Computed values

At the B3LYP-D4/C-PCM level, the second intermediate in the aqueous cleavage of the Si-O bond of Si(CH2SiH3)(OH)2-OSiH3 (a cluster model of a low-k film or a silane's monolayer) by HF2⁻ (3 further explicit waters, etchant at 1 mol/L, associative path; at this point: adduct) shows a length of the Si–O bond to the leaving group of 1.766 Å, a Si–F distance to the incoming group of 1.817 Å and a ∠(new ligand–central atom–leaving group) of 176 °.
According to r2SCAN on r2SCAN+rVV10 geometries, the reaction Si-C + HCl → Si-Cl + H-C of one molecule with one Si-C bond in a-SiCN:H with 39 at.% H (modeled as Si₃₆N₂₂C₂₈H₅₄) (at one 1.89 Å bond picked for a low transition state and for a low product, with the attacked Si bonded to 1 H, 1 N and 2 C, and the leaving C to 1 H and 3 Si at angles of 90°, 110° and 146° to the bond) (remark: the same calculation in r2SCAN+rVV10 missed its lab check on reaction energies; the glass is a bond-switching model) has an energy of reaction from the separated gas molecule and glass, negative when energetically favored of -1.91 eV.
At the LAK on r2SCAN geometries level, an O atom (bonded to 1 In, 1 Ga and 2 Zn at 1.87 to 2.31 Å) in amorphous indium gallium zinc oxide with an atomic ratio of In:Ga:Zn = 5:1:3 (pristine, quenched model 4) (remark: such values missed their lab check; a learned potential made the glass) shows a ¹⁷O C_Q of 3.50 MHz.
At the PBE0-D3(BJ) level, the gas-phase reaction Se(NMe2)2 + H2O → Se(NMe2)(OH) + HNMe2 (remark: not checked against measurements) shows a reaction enthalpy ΔHr at T = 298 K of 27.6 kJ/mol and a ΔS of reaction at T = 298 K and p = 1 bar of 36 J/(mol K).
At the r2SCAN+rVV10 level, a surface Ru atom (bonded to 9 Ru, and to N of the adsorbate; 1.2 Å below the adsorbate-free surface's top heavy atom; one of 2 alike) beside intact adsorbed 1,3-dimethylimidazol-2-ylidene on Ru(0001) with one hcp-bound O atom per four top-layer Ru atoms (2×2 periodicity) (coverage = 0.99/nm2) (remark: a bond of the surface opens) shows a minimum bond distance r_min(Ru–Ru) of 2.55 Å, a Ru-Ru bond length (max) of 2.84 Å and a r(Ru_surf–N_ads) of 2.15 Å.
According to B2GP-PLYP-D3(BJ)//ωB97X-D3(BJ), the gas-phase EI fragmentation Cu(OAc)₂ + e⁻ → [OAc]⁺ (rearrangement ion) + Cu(OAc) + 2e⁻ (remark: not checked against measurements) has a reaction threshold energy from thermochemistry at 0 K of 10.64 eV.
According to rev-vdW-DF2, the elementary step HCOOH* + I* → HCOO* + HI* on Mo(111) has a TS O···H distance (bond cleavage) of 1.63 Å, a H-I separation at the saddle point for the nascent bond of 1.75 Å, an absolute value of the transition-state imaginary frequency, frozen slab of 281 cm-1, a Q_ads^TS (Bader, net) of -0.80 e and a ΔZPE‡ (forward) of -0.12 eV.
According to HSE06 on r2SCAN geometries, an In atom (bonded to 6 O at 2.10 to 2.36 Å) in amorphous InZnO_x (In/Zn = 2/1) (pristine, quenched model 2) (remark: such values missed their lab check, which had only other elements; a learned potential made the glass) has a nuclear quadrupole interaction constant C_Q(¹¹⁵In) of 222 MHz.
According to DFT (PBEsol), layered hexagonal (held flat) AlN with Zn on 16.7% of the cation sites and Si on 16.7% of the cation sites (stress-free, one quasi-random Al32Zn8Si8N48 cell) (remark: not checked against measurements) has an E − Ewz of 291.3 meV per formula unit.
According to r2SCAN meta-GGA, interstitial F at the Σ5 (310)[001] symmetric tilt grain boundary in θ-CuAl2 (lowest-energy site, one solute atom per 0.91 nm²) has a minimum F-Al distance from the solute of 1.76 Å and a Voronoi polyhedral volume of the F solute atom of 13.9 Å³.
According to r2SCAN+rVV10, an N atom (bonded to 2 H and C, and to Hf of the surface) of intact adsorbed BuNH2 on amorphous HfO₂ surface with OH at an areal density of 6.7 nm⁻² (coverage = 0.84/nm2) (remark: one small patch, and a learned potential made the glass) has a d_N-H of 1.02 Å, a d_N-C of 1.48 Å, a nitrogen–hafnium bond distance to the surface of 2.44 Å and a height h above the top non-H atom of the adsorbate-free slab of -1.4 Å.
According to HSE06 on r2SCAN geometries, an In atom (neighbours O at 2.06, 2.06, 2.07 and 2.09 Å; nearest metal Ga at 3.28 Å; 3.86 Å from the defect) at an O vacancy (charge +1; the missing O was bonded to 3 In; nearest metals In at 2.1 Å, In at 2.3 Å, In at 2.5 Å, Ga at 3.2 Å and Zn at 3.6 Å) in low-density amorphous InGaZnO₄ (4.75 g/cm³) (remark: a learned potential made the glass; it may ionize in a larger cell; this form is never the stable one in HSE06) has a local s spin magnetization inside the PAW sphere of 0.009 electrons, a p-orbital spin population in the atom's PAW sphere of 0.000 electrons and an on-site d spin population (PAW sphere) of 0.000 electrons.
At the ωB97M-V//ωB97X-D3(BJ) level, the reactant complex of the gas-phase oxidative addition Rh(acac)(CO) + NH3 → RhH(acac)(NH2)(CO) (singlet; acac: acetylacetonate) (remark: not checked against measurements) shows a relative enthalpy ΔH at 298 K (isolated reactants taken as zero) of -156.0 kJ/mol.
According to rev-vdW-DF2 with spin-orbit coupling, the AbC/AcB structure of antiparallel (AP) bilayer PtS₂ (under -2% biaxial strain, stacking listed bottom to top, anions in uppercase) (remark: not checked against measurements) has an electrostatic potential offset Δφ of the upper layer relative to the lower (averaged over atomic positions) of 95.0 mV.
At the HSE06 hybrid DFT level, a zinc-vacancy complex in diamond cubic Si [Fd3̄m] (most favourable atomic arrangement for each defect charge) (remark: the spin is unsure) shows an algebraically smallest eigenvalue of Pij, the elastic dipole tensor, in the -2 charge state with EF at the valence-band edge (positive if the crystal expands) of -13.2 eV, an intermediate principal double-force moment of the defect (elastic dipole, positive = expansive), charge -2, Fermi level at the top of the valence band of -4.2 eV and a highest principal component of the elastic dipole tensor, P_max (charge state -2, Fermi level at the valence band maximum, positive for expansion of the host) of -4.2 eV.
According to scalar-relativistic PBE0, the Cr–As pair (neutral atoms, isolated) (state: lowest found, energy reference: free atoms) (remark: not checked against measurements) has an E_int at R = 2 Å of -1.083 eV and an E_int at R = 2.2 Å of -1.727 eV.